Calculated properties

crystal  symmetry  system  theory  remark  result
adsorbate-free monoclinic ZrO₂(001) surface  -  ordered monolayer of the amine C6H7N (R-NH2 → RNH2*, R = phenyl)  rev-vdW-DF2  not checked against measurements; the surface may rebuild to a lower form; a small difference, which magnifies errors; at one density or more, includes a rearrangement of the surface  reaction energy per added molecule (on going from 2.48 to 3.73 per nm², negative if favourable) -1.4 eV
bare tetragonal SrTiO3(001), SrO-ended  -  ordered monolayer of the phosphonic acid C18H39O3P (R-PO(OH)2 → RPO3H* + H*, R = octadecyl, H* on a surface anion), 3.3 molecules per nm², 1 per cell  rev-vdW-DF2  not checked against measurements; protons moved, so the layer isn't quite the equation's product; includes a rearrangement of the surface  reaction energy per molecule (from the uncoated surface and the gas, negative if favourable) -4.56 eV; reaction energy per area (from the uncoated surface and the gas, negative if favourable) -15.1 eV/nm²
*SiH₃CH₃ decomposition to *CH₃ + *SiH₃ over the Si-terminated (101̄2) facet of TaSi₂ already covered by 6.5 I adatoms per nm²  -  1.53 nm² cell  rev-vdW-DF2  this method missed its lab check on clean surfaces' barriers; the surface itself rearranges; the layer rearranges into a higher form than its reference, and a lower one may exist; an adsorbed state may be short-lived; the barrier may be far too high, as the path may not begin at the reactant's lowest pose; the search may have missed a lower arrangement of the layer; only an estimate, as no saddle converged  reverse activation barrier from the separately adsorbed products 0.49 eV
beta-Si₃N₄  -  technetium dopant on a silicon site (TcSi), net spin 1 μB at charge -2 and 0 μB at charge -3, in a metastable form at charge -3  HSE06  one charge is never the lowest (negative U)  mass-weighted displacement ΔQ between the charge states (-2/-3) 3.28 amu^½ Å; largest displacement of an atom between the charge states (-2/-3) 0.30 Å
free monolayer of h-BN  -  one impact of a neutral 35 eV Ar atom, incident along the normal, aimed at a point 0.1 Å from the middle of the widest gap between the top atoms, on a line that passes 1.35 Å from N at the top and 1.38 Å from B at the top, slab at 0 K, depths below the host's highest atom, negative above it  r²SCAN molecular dynamics  one trajectory, not a mean  kinetic energy of the projectile (at 66.9 fs) 0.77 eV; kinetic energy of the projectile (at 92.5 fs) 1.57 eV; kinetic energy of the projectile (at 114.2 fs) 1.93 eV
Co(CO)₃(NO)* → Co(CO)₂(NO)* + CO* over CoSi(100) terminated by Co and Si, I precoverage 4.3 nm⁻²  -  1.17 nm² cell  harmonic transition-state theory on rev-vdW-DF2  this method missed its lab check on clean surfaces' barriers; the barrier may be far too high, as the top wasn't joined to the reactant; any barrier to entering the layer is left out; no saddle, as the path falls straight to the products; may be too fast, as any rise to the separated fragments isn't counted  log10 of the reaction probability per collision from the gas (300 °C, if the layer doesn't block it) 0.0
monoclinic HfO₂  -  barium–fluorine defect pair (Ba_Hf–Fᵢ), charge -1, on the O site with 3 Hf at 2.04 to 2.14 Å, atom: O with 1 O at 1.49 Å, 3 Hf at 2.11 to 2.84 Å and 1 Ba at 2.70 Å, part of the defect  PBEsol ΔSCF on r²SCAN geometries  such values missed their lab check; less sure, as charge may have moved towards the hole  core-level O 1s binding-energy shift (relative to the mean over O's sites in the perfect crystal) 1.67 eV
reaction Ru(C2H5)Cp(CO)2* → Ru(cyclo[CCHCHCHCH])(C2H5)(CO)2* + H* on Ru(10-15) precovered with 4.1 C2H5 per nm²  -  1.69 nm² cell  r²SCAN+rVV10//rev-vdW-DF2  the same calculation in rev-vdW-DF2 missed its lab check on clean surfaces' barriers; the barrier may be far too high, as the path may not begin at the reactant's lowest pose; any barrier to entering the layer is left out  energy of the transition state relative to the gas-phase reactant -1.94 eV
sapphire (Al₂O₃)  -  tantalum interstitial (Taᵢ), in its lowest form at each charge  DD-r²SCAN  not checked against measurements  lowest principal value of the elastic dipole (positive if it expands the crystal) (charge +3, Fermi level at the valence band top) 31.8 eV; middle principal value of the elastic dipole (positive if it expands the crystal) (charge +3, Fermi level at the valence band top) 31.8 eV; highest principal value of the elastic dipole (positive if it expands the crystal) (charge +3, Fermi level at the valence band top) 64.6 eV
the gas-phase abstraction SiH(N(CH3)2)3 + CH3 → Si(N(CH3)2)3 + CH4  -  -  transition-state theory with Eckart tunneling on r²SCAN-D4//ωB97X-D3(BJ)  -  log10 of the rate constant in cm³ molecule⁻¹ s⁻¹ (100 °C, high-pressure limit) -15.5; log10 of the rate constant in cm³ molecule⁻¹ s⁻¹ (200 °C, high-pressure limit) -14.9; log10 of the rate constant in cm³ molecule⁻¹ s⁻¹ (300 °C, high-pressure limit) -14.5; log10 of the rate constant in cm³ molecule⁻¹ s⁻¹ (400 °C, high-pressure limit) -14.1
wurtzite ZnO  P6₃mc  arsenic dopant on an oxygen site (AsO), net spin 0 μB at charge +5 and 1 μB at charge +4, in a metastable form at charge +5  HISS  it has rearranged away from the named sites; one charge is never the lowest (negative U); the same atoms are lower as another defect; an unsure charge correction; one vibration describes it poorly; from an extrapolated curve; such barriers missed their lab check, and real ones can be far lower  classical capture barrier from the configuration-coordinate curves (electron capture at charge +5) 0.04 eV; Marcus capture barrier (electron capture at charge +5) 0.03 eV; Marcus capture barrier (hole capture at charge +4) 0.06 eV
S-vacancy–2F complex near the interface of an amorphous HfO₂ overlayer on monolayer WS₂  -  1.5 Å into the monolayer WS2 from interface 1  r²SCAN+rVV10  one site in one model; includes a wider rearrangement of the stack; the same calculation in HSE06 missed its lab check  transition level above valence band of monolayer WS2 (0/-1) 1.25 eV; transition level above valence band of monolayer WS2 (-1/-2) 1.69 eV